According to r2SCAN+rVV10, the (001) surface of InAl2BiSb2 in Imm2 has an E_surf of 0.67 J/m².
At the DFT (r2SCAN) level, RbLi2I2Br in P-4m2 shows a high-frequency dielectric constant ε∞ (r2SCAN) of 3.00.